DFT results

formula & case & theory & remark & area-normalised count of contacts from film oxygen to electrode silicon [per nm²] & shortest O(film)–Si(electrode) distance [Å] & mean interfacial bond length between film O and electrode Si [Å] & area-normalised count of contacts from film zirconium to electrode silicon [per nm²] & shortest Zr(film)–Si(electrode) distance [Å] & mean interfacial bond length between film Zr and electrode Si [Å] \\
\hline
shorted Hf0.5Zr0.5O2-based FeCAP (Pca21 phase, (001) orientation) with CoSi2(001) electrodes terminated by silicon & 6 cation planes thick, ordered alloy, fluorite-type CoSi2 strained to fit the film, abrupt single-domain model, polarization counted from cubic fluorite, at the interface that the polarization points away from & r2SCAN+rVV10 & not checked against measurements; the electrode is strained by up to 5.1% & 7.6 & 1.68 & 1.68 & 11.4 & 3.15 & 3.31 \\